First-principles data

Formula & Symmetry & System & Method & Remark & Result \\
\hline
KAg2PSe4 & I-42m & (100) surface, 3.4 Å film & DFT (PBEsol) & - & calculated bandgap 1.88 eV \\
orthorhombic NbV$_{2}$W$_{3}$Mo$_{6}$ intermetallic & Cmmm & (010)-oriented surface, 14.0 Å film & MS-PBEl & - & density of states within about 0.2 eV of the Fermi energy 0.773 states/eV per atom \\
cadmium nickel fluoride (CdNiF$_{4}$) & - & thin (010)-oriented layer, about 10 Å thick ({110} on the underlying tetragonal axes), with Br for the outermost F & DFT (PBEsol) & - & E$_{vac}$ − E$_{F}$ 5.21 eV \\
linzhiite (iron disilicide) & - & Ag at the Si position (AgSi), 1 in 16 & MS-PBEl & - & density of states within about 0.4 eV of the Fermi energy 0.242 states/eV per atom \\
monoclinic zinc bismuth oxide (ZnBi$_{2}$O$_{4}$) & C2/m & - & DFT (PBEsol) & - & isotropic aggregate V$_{S}$ 1.859 km s⁻¹; θ$_{D}$ from the mean sound velocity 251.5 K \\
hexagonal titanium iridium germanide (TiIrGe) & P$\bar{6}$2c & Hf at the Ti position (HfTi), 1 in 12 & rMS-RPBEl & - & density of states within about 0.4 eV of the Fermi energy 0.395 states/eV per atom \\
tetragonal indium bismuthide(100) slab & P4/nmm & 12.2 Å film & DFT (PBEsol) & doubtful & density of states within about 0.2 eV of the Fermi energy 0.520 states/eV per atom \\
orthorhombic platinum silicide(110) slab & - & 7.6 Å film & HSE06 hybrid DFT & doubtful: it includes the strain energy of another functional's geometry & E$_{surf}$ 1.58 J/m^2 \\
trigonal scandium gallium aluminum nitride (ScGa$_{2}$Al$_{3}$N$_{6}$) & P3m1 & S at the N position (SN) (site 4 of 6), 1 in 18 & r2SCAN+rVV10 & - & net μ$_{spin}$ per cell 1 μB; maximum site-projected spin moment 0.059 μB \\
tetragonal rubidium copper fluoride (Rb$_{2}$CuF$_{5}$) & P4/mmm & neutral Cu vacancy (VCu), 32-atom cell & PBEsol+DMFT & - & largest persistent d-electron local moment in the paramagnet 1.750 μB; instantaneous d-shell moment (maximum over sites) 1.806 μB \\
trigonal CoAu$_{2}$CuSn$_{4}$ intermetallic & P3m1 & (11$\bar{2}$0)-oriented surface, 8.2 Å film & r2SCAN+rVV10 & - & E$_{vac}$ − E$_{F}$ 4.59 eV \\
In5GaN6 & R3 & O substituting for N (site 4 of 4), 1 in 12 & HSE06 hybrid DFT & - & calculated maximum gap around the Fermi energy 0.394 eV; calculated gap between the highest occupied and lowest unoccupied levels 0.000 eV \\
tetragonal copper thiophosphate & I$\bar{4}$2m & - & RS-DDH & - & calculated maximum gap around the Fermi energy 1.998 eV; calculated gap between the highest occupied and lowest unoccupied levels 1.998 eV \\
Ti3GeN & Cmcm & neutral Ti vacancy (14-fold site), 30-atom cell, from the pure elements & r2SCAN meta-GGA & - & defect formation enthalpy ΔH$_{f}$ 3.25 eV \\
monoclinic Ga$_{4}$Al$_{3}$N$_{3}$P$_{4}$ & Cm & S at the N position (SN) (next to 4 Al), 1 in 9 & r2SCAN meta-GGA & doubtful & substitutional energy -0.17 eV \\
hexagonal barium palladium phosphide (BaPdP) & P6$_{3}$/mmc & (11$\bar{2}$0)-oriented surface, 8.3 Å film & r2SCAN+SOC & - & E$_{vac}$ − E$_{F}$ 3.09 eV \\